With ωB97M-V//ωB97X-D3(BJ), we obtain for the gas-phase dissociation MoCpH⁻ → MoCp⁻ + H (remark: not checked against measurements) a ΔE_diss(0 K) of 3.02 eV. With r²SCAN on r²SCAN+rVV10 geometries, we obtain for an S atom (in a molecule with no bond to the surface; bonded to 2 C) of intact adsorbed thiophene on amorphous Al2O3 with 7.2 OH per nm² (coverage 0.90 per nm²) (remark: one small patch, and a learned potential made the glass; the surface is metastable, as it has a lower form; a bond of the surface opens) a ground-state Bader charge of S of 0.29 e, a final-state Bader charge of S, including the core-hole charge of 0.06 e and an increase in the adsorbate's Bader electron population with the core hole (an overestimate of the charge transfer) of 0.07. With ωB97M-V//r²SCAN+rVV10, we obtain for the reaction Al* + 3 F* + 3 Hacac(g) → Al vacancy + Al(acac)3(g) + 3 HF(g) at a top Al atom (originally bonded to 4 F and 2 O) on amorphous AlOF (on a reconstructed surface, cell area 1.39 nm²) (remark: r2SCAN+rVV10 missed its lab check on which materials etch; one site of one small amorphous model) an energy of the overall reaction per atom removed of 4.06 eV. Calculations on aluminum in Fm-3m, #225 ((110)[1-10] shear loading, all other σij = 0) with r2SCAN meta-GGA (remark: past the first instability in r2SCAN) yield a minimum phonon frequency over q-points commensurate with a small supercell at a shear strain of 20% (excluding acoustic modes at Γ, imaginary given as negative) of -0.80 THz. Calculations on an O atom (bonded to 1 In, 1 Ga and 1 Zn; 3.32 Å from the defect) at an O vacancy holding one H (charge +1; as H on metal; the missing O was bonded to 2 In, 1 Ga and 1 Zn; nearest metals Ga at 1.8 Å, Zn at 2.2 Å, In at 2.6 Å, In at 2.8 Å and Ga at 3.3 Å) in InGaZnO4 quenched into the amorphous state at 270 K ps⁻¹ with LAK on r²SCAN geometries (remark: such values missed their lab check; a learned potential made the glass) yield an oxygen-17 quadrupolar coupling C_Q of 4.15 MHz. With RPBE//rev-vdW-DF2, we obtain for N/Ti-terminated TiN(100) with adsorbed cyclo-CH2CH2CH2CH2CH (remark: the same calculation in rev-vdW-DF2 missed its lab check) a reaction energy of formation from gaseous CH4 and gaseous H2 of 5.37 eV. Calculations on substitutional Ir on the B site (IrB) in hexagonal boron nitride with r²SCAN+rVV10 with HSE06 band edges (remark: spin-orbit coupling matters here, and is left out; a lower state may be missing; less sure for a partly filled d or f shell; an unsure finite-size correction; the host's gap may be too narrow) yield an E(2-/3-) - E_VBM of 5.21 eV and an E_CBM - E(2-/3-) of 0.30 eV. With r²SCAN+rVV10, we obtain for the reaction O-H* + Ru(EtCp)2 → O-Ru(EtCp)* + EtCpH (Ru(EtCp)2 = bis(ethylcyclopentadienyl)ruthenium) at a full inhibitor layer of (3-aminopropyl)triethoxysilane (bound by APTES + H* → SiC7H18NO2* + C2H6O; 1.4 per nm²) on a-SiO2 with an OH site density of 4.1 sites/nm² (1.45 nm² of surface per supercell) (remark: not checked against measurements; an unconfirmed saddle; one patch of a glass that a learned potential made; the slab has a lower form) an energy of the transition state with respect to the separated reactants of 1.78 eV and a barrier height measured from the adsorbed state of 2.65 eV. With r²SCAN+rVV10, we obtain for m-phase Hf0.5Zr0.5O2 (P21/c) with a germanium content of 6.25% of all cations (lattice-matched to the polar phase's (111) plane under -1% biaxial strain, own minimum-energy orientation, cation disorder from a single Hf15Zr15Ge2O64 SQS) (remark: not checked against measurements; the monoclinic phase is strongly distorted) a one third of the trace of the static dielectric tensor at fixed strain of 23.1, an εr,⊥ (static, clamped), long axis ~55° and twofold axis ~55° to the film's normal, normal within its acute angle of 21.6, a one third of the trace of the optical dielectric tensor of 4.69, a smallest principal component of the clamped static dielectric tensor of 16.2, an intermediate principal component of the static permittivity tensor (clamped) of 22.9 and a greatest principal value of the static relative permittivity tensor at zero strain change of 30.2. Calculations on CH3CH2CH2* → CH3CHCH2* + H* on the Al-terminated Al3Ta(110) surface with optB88-vdW//rev-vdW-DF2 (remark: not checked against measurements) yield a ΔE_rxn (species adsorbed separately) of 0.77 eV. With DD-RSH-CAM, we obtain for substitutional Na on the Ga site (NaGa) in CuAu-ordered Ga0.5Al0.5As (alloy with ordered site occupancies) a Na–As nearest-neighbour bond length for charge 0 of 2.68 Å, a displacement of Na from the lattice site in charge state 0 of 0.32 Å, a Na–As nearest-neighbour bond length for charge -1 of 2.65 Å and a displacement of Na from the lattice site in charge state -1 of 0.20 Å. With HSE06 hybrid DFT, we obtain for w-Al0.67Sc0.33N with 18.8% Hf and 6.25% compensating vacancies on the cation sublattice (unstressed, disorder represented by a single Al20Sc16Hf9N48 quasirandom cell) an ε11^S (static, ⊥ c) of 10.55 and a static dielectric constant along c at fixed strain of 32.73.